Within MACE-MPA-0+D3(BJ) (machine-learned potential), SrCaZnP$_2$ [Cmc2$_1$] is found to have a shear modulus (Hill average) of 36.45 GPa, a Young's modulus (Hill average) of 91.19 GPa, a Poisson's ratio (Hill average) of 0.251, a longitudinal speed of sound in a polycrystal of 5.372 km/s, a transverse speed of sound in a polycrystal of 3.099 km/s and an elastic Debye temperature of 363.9 K.
Fe$_5$Co$_3$NiPd [Cm] was studied in EAM (force field), where its shear modulus (Hill average) equals 61.44 GPa, its Young's modulus (Hill average) equals 165.1 GPa, its highest zone-centre vibration of the computed cell equals 301.6 cm⁻¹, its Poisson's ratio (Hill average) equals 0.343, its longitudinal speed of sound in a polycrystal equals 5.416 km/s and its transverse speed of sound in a polycrystal equals 2.646 km/s.
CuAlTe$_2$ [P3m1] was studied in r2SCAN meta-GGA, where its shear modulus (Hill average) equals 21.99 GPa, its Young's modulus (Hill average) equals 57.82 GPa, its elastic constant C11 equals 83.79 GPa, its elastic constant C12 equals 43.70 GPa, its elastic constant C13 equals 26.05 GPa and its elastic constant C33 equals 109.3 GPa.
Within PET-MAD-S 1.6 (machine-learned potential), MgCd2SSe2 [Imm2] is found to have a shear modulus (Hill average) of 16.80 GPa, a Young's modulus (Hill average) of 45.46 GPa, a Poisson's ratio (Hill average) of 0.353, a longitudinal speed of sound in a polycrystal of 4.030 km/s, a transverse speed of sound in a polycrystal of 1.919 km/s and an elastic Debye temperature of 215.1 K.
Within rev-vdW-DF2, Si8Se3S [Cm] (remark: doubtful: it relaxed to a cell whose proportions differ from the given one's by over 8%) is found to have a shear modulus (Hill average) of 26.87 GPa, a Young's modulus (Hill average) of 65.53 GPa, a highest zone-centre vibration of the computed cell of 519.2 cm⁻¹, an energy of mixing from Si2Se and Si2S in the Cmcm structure of 0.150 meV/atom and a Poisson's ratio (Hill average) of 0.220.
HfZr$_2$Pt$_3$Al$_3$ [Amm2] was studied in PET-MAD-S 1.6 (machine-learned potential) (remark: doubtful: it relaxed to a cell whose proportions differ from the given one's by over 8%), where its shear modulus (Hill average) equals 53.14 GPa, its Young's modulus (Hill average) equals 143.2 GPa, its highest zone-centre vibration of the computed cell equals 317.9 cm⁻¹, its energy of mixing from HfPtAl and ZrPtAl in the P-62m structure equals -1.022 meV/atom, its Poisson's ratio (Hill average) equals 0.347 and its longitudinal speed of sound in a polycrystal equals 4.598 km/s.
Within PET-OMat-S (machine-learned potential), Ti$_4$NiPt [P4/mmm] is found to have a shear modulus (Hill average) of 54.36 GPa, a Young's modulus (Hill average) of 144.9 GPa, an elastic constant C11 of 197.8 GPa, an elastic constant C12 of 132.7 GPa, an elastic constant C13 of 117.5 GPa and an elastic constant C33 of 175.5 GPa.
Ca$_2$Cu$_2$AsSb [P$\bar{6}$m2] was studied in MACE-MPA-0 (machine-learned potential), where its shear modulus (Hill average) equals 34.45 GPa, its Young's modulus (Hill average) equals 85.89 GPa, its elastic constant C11 equals 128.9 GPa, its elastic constant C12 equals 46.55 GPa, its elastic constant C13 equals 34.60 GPa and its elastic constant C33 equals 60.27 GPa.
Within EAM (force field), Ta$_2$Fe$_3$Co [P6$_3$/mmc] is found to have a shear modulus (Hill average) of 81.40 GPa, a Young's modulus (Hill average) of 216.6 GPa, an elastic constant C11 of 321.5 GPa, an elastic constant C12 of 149.8 GPa, an elastic constant C13 of 158.2 GPa and an elastic constant C33 of 342.6 GPa.
Within PET-OMat-S (machine-learned potential), Mo$_3$Ge$_2$Si$_4$ [I4/mmm] is found to have a shear modulus (Hill average) of 147.8 GPa, a Young's modulus (Hill average) of 350.2 GPa, an elastic constant C11 of 340.4 GPa, an elastic constant C12 of 112.0 GPa, an elastic constant C13 of 88.60 GPa and an elastic constant C33 of 408.0 GPa.
Within PET-MAD-S 1.6 (machine-learned potential), Sr$_3$Pt$_4$Ge$_2$ [C2/m] is found to have a shear modulus (Hill average) of 22.35 GPa, a Young's modulus (Hill average) of 60.53 GPa, a Poisson's ratio (Hill average) of 0.354, a longitudinal speed of sound in a polycrystal of 3.246 km/s, a transverse speed of sound in a polycrystal of 1.544 km/s and an elastic Debye temperature of 180.8 K.
Within PET-MAD-S 1.6 (machine-learned potential), CaPdBN [P4/nmm] is found to have a shear modulus (Hill average) of 64.15 GPa, a Young's modulus (Hill average) of 163.6 GPa, an elastic constant C11 of 177.5 GPa, an elastic constant C12 of 90.66 GPa, an elastic constant C13 of 80.78 GPa and an elastic constant C33 of 236.3 GPa.
Within PET-OMat-S (machine-learned potential), Cu4Hg2SnGeS8 [Amm2] is found to have a shear modulus (Hill average) of 23.89 GPa, a Young's modulus (Hill average) of 63.72 GPa, a highest zone-centre vibration of the computed cell of 344.2 cm⁻¹, an energy of mixing from Cu2HgSnS4 and Cu2HgGeS4 in the I-42m structure of 4.232 meV/atom, a Poisson's ratio (Hill average) of 0.334 and a longitudinal speed of sound in a polycrystal of 4.203 km/s.
Within MACE-MPA-0 (machine-learned potential), Ta$_3$Ti$_3$WCo$_5$ [Imm2] is found to have a shear modulus (Hill average) of 39.19 GPa, a Young's modulus (Hill average) of 110.2 GPa, a highest zone-centre vibration of the computed cell of 250.4 cm⁻¹, an energy of mixing from Ti6WCo5 and Ta6WCo5 in the Immm structure of -3.429 meV/atom, a Poisson's ratio (Hill average) of 0.406 and a longitudinal speed of sound in a polycrystal of 4.702 km/s.
YSc$_4$Pd$_5$ [P4/mmm] was studied in PET-OMAD-S (machine-learned potential), where its shear modulus (Hill average) equals 35.35 GPa, its Young's modulus (Hill average) equals 95.59 GPa, its elastic constant C11 equals 141.2 GPa, its elastic constant C12 equals 90.72 GPa, its elastic constant C13 equals 88.95 GPa and its elastic constant C33 equals 150.6 GPa.
LiMgInO$_3$ [Imm2] was studied in SevenNet-0+D3(BJ) (machine-learned potential), where its shear modulus (Hill average) equals 71.12 GPa, its Young's modulus (Hill average) equals 179.9 GPa, its Poisson's ratio (Hill average) equals 0.265, its longitudinal speed of sound in a polycrystal equals 6.523 km/s, its transverse speed of sound in a polycrystal equals 3.691 km/s and its elastic Debye temperature equals 561.9 K.
Within HSE06 hybrid DFT, RbBrF [I4/mmm] is found to have a shear modulus (Hill average) of 7.16 GPa, a Young's modulus (Hill average) of 19.10 GPa, an elastic constant C11 of 30.20 GPa, an elastic constant C12 of 10.55 GPa, an elastic constant C13 of 10.66 GPa and an elastic constant C33 of 52.34 GPa.
Within EAM (force field), MoPt4 [I4/mmm] is found to have a shear modulus (Hill average) of 51.10 GPa, a Young's modulus (Hill average) of 142.9 GPa, an elastic constant C11 of 316.3 GPa, an elastic constant C12 of 178.2 GPa, an elastic constant C13 of 211.1 GPa and an elastic constant C33 of 266.2 GPa.
Cs$_6$K$_4$AgAuBi$_4$ [C2/m] was studied in PET-MAD-S 1.6 (machine-learned potential), where its shear modulus (Hill average) equals 6.33 GPa, its Young's modulus (Hill average) equals 16.49 GPa, its highest zone-centre vibration of the computed cell equals 162.7 cm⁻¹, its energy of mixing from Cs3K2AuBi2 and Cs3K2AgBi2 in the R-3m structure equals -0.185 meV/atom, its Poisson's ratio (Hill average) equals 0.303 and its longitudinal speed of sound in a polycrystal equals 2.099 km/s.
Within DFT (PBEsol), BaSr$_5$N$_3$H$_3$ [P31m] is found to have a shear modulus (Hill average) of 24.31 GPa, a Young's modulus (Hill average) of 60.62 GPa, a highest zone-centre vibration of the computed cell of 743.2 cm⁻¹, an energy of mixing from Ba2NH and Sr2NH in the P-3m1 structure of 1.804 meV/atom, a Poisson's ratio (Hill average) of 0.247 and a longitudinal speed of sound in a polycrystal of 4.042 km/s.
In$_3$GaAl$_2$As$_2$P$_4$ [Cm] was studied in PET-OMAD-S (machine-learned potential), where its shear modulus (Hill average) equals 32.80 GPa, its Young's modulus (Hill average) equals 84.75 GPa, its highest zone-centre vibration of the computed cell equals 425.0 cm⁻¹, its energy of mixing from In3GaAl2As6 and In3GaAl2P6 in the Cm structure equals 0.052 meV/atom, its Poisson's ratio (Hill average) equals 0.292 and its Vickers hardness (empirical estimate) equals 4.953 GPa.
PtPd$_3$As [C2/m] was studied in PET-MAD-S 1.6 (machine-learned potential), where its shear modulus (Hill average) equals 46.56 GPa, its Young's modulus (Hill average) equals 127.2 GPa, its highest zone-centre vibration of the computed cell equals 236.5 cm⁻¹, its Poisson's ratio (Hill average) equals 0.365, its longitudinal speed of sound in a polycrystal equals 4.244 km/s and its transverse speed of sound in a polycrystal equals 1.954 km/s.
Within AM05, K$_2$ICl [P4/mmm] is found to have a shear modulus (Hill average) of 6.97 GPa, a Young's modulus (Hill average) of 17.56 GPa, an energy of mixing from KCl and KI in the Fm-3m structure of 47.24 meV/atom, a Poisson's ratio (Hill average) of 0.260, a longitudinal speed of sound in a polycrystal of 2.923 km/s and a transverse speed of sound in a polycrystal of 1.665 km/s.
MnFe$_3$Ni [R3m] was studied in PET-OMat-S (machine-learned potential), where its shear modulus (Hill average) equals 86.51 GPa, its Young's modulus (Hill average) equals 205.5 GPa, its elastic constant C11 equals 265.3 GPa, its elastic constant C12 equals 52.02 GPa, its elastic constant C13 equals 8.50 GPa and its elastic constant C33 equals 318.4 GPa.
Within SevenNet-l3i5 (machine-learned potential), Ba$_3$Al$_2$Bi$_4$ [C2/m] is found to have a shear modulus (Hill average) of 7.38 GPa, a Young's modulus (Hill average) of 20.43 GPa, a highest zone-centre vibration of the computed cell of 197.7 cm⁻¹, a Poisson's ratio (Hill average) of 0.385, a longitudinal speed of sound in a polycrystal of 2.487 km/s and a transverse speed of sound in a polycrystal of 1.077 km/s.
Within SevenNet-l3i5 (machine-learned potential), PtCu$_4$ [I4/mmm] (remark: doubtful: it relaxed to a cell whose proportions differ from the given one's by over 8%) is found to have a shear modulus (Hill average) of 50.87 GPa, a Young's modulus (Hill average) of 138.2 GPa, an elastic constant C11 of 235.9 GPa, an elastic constant C12 of 117.5 GPa, an elastic constant C13 of 150.1 GPa and an elastic constant C33 of 170.0 GPa.
Within r2SCAN meta-GGA, CdHg$_3$Se$_4$ [I$\bar{4}$2m] is found to have a shear modulus (Hill average) of 13.67 GPa, a Young's modulus (Hill average) of 37.62 GPa, an elastic constant C11 of 60.02 GPa, an elastic constant C12 of 45.49 GPa, an elastic constant C13 of 45.55 GPa and an elastic constant C33 of 60.10 GPa.
Rb$_4$HfTe$_4$ [I$\bar{4}$2m] was studied in PET-MAD-S 1.6 (machine-learned potential), where its shear modulus (Hill average) equals 6.23 GPa, its Young's modulus (Hill average) equals 16.28 GPa, its elastic constant C11 equals 24.28 GPa, its elastic constant C12 equals 8.86 GPa, its elastic constant C13 equals 6.74 GPa and its elastic constant C33 equals 33.95 GPa.
Within PET-MAD-S 1.6 (machine-learned potential), W$_3$Mo$_2$Si$_{10}$ [I4/mmm] is found to have a shear modulus (Hill average) of 178.3 GPa, a Young's modulus (Hill average) of 411.7 GPa, an elastic constant C11 of 374.8 GPa, an elastic constant C12 of 112.0 GPa, an elastic constant C13 of 80.12 GPa and an elastic constant C33 of 498.8 GPa.
Co$_2$Ni$_3$Al$_3$ [Amm2] was studied in SevenNet-0 (machine-learned potential) (remark: doubtful: it relaxed to a cell whose proportions differ from the given one's by over 8%), where its shear modulus (Hill average) equals 46.31 GPa, its Young's modulus (Hill average) equals 126.7 GPa, its highest zone-centre vibration of the computed cell equals 361.9 cm⁻¹, its energy of mixing from Co5Al3 and Ni5Al3 in the Cmmm structure equals 26.63 meV/atom, its Poisson's ratio (Hill average) equals 0.368 and its longitudinal speed of sound in a polycrystal equals 5.760 km/s.
Within PET-OMAD-S (machine-learned potential), SrCaIr$_4$In$_4$ [Cmmm] is found to have a shear modulus (Hill average) of 25.25 GPa, a Young's modulus (Hill average) of 70.23 GPa, a highest zone-centre vibration of the computed cell of 213.6 cm⁻¹, an energy of mixing from SrIr2In2 and CaIr2In2 in the I4/mmm structure of 1.663 meV/atom, a Poisson's ratio (Hill average) of 0.391 and a longitudinal speed of sound in a polycrystal of 3.676 km/s.
NbW3Mo2 [P4/mmm] was studied in PET-OMat-S (machine-learned potential), where its shear modulus (Hill average) equals 114.6 GPa, its Young's modulus (Hill average) equals 299.6 GPa, its elastic constant C11 equals 444.9 GPa, its elastic constant C12 equals 169.2 GPa, its elastic constant C13 equals 165.9 GPa and its elastic constant C33 equals 440.3 GPa.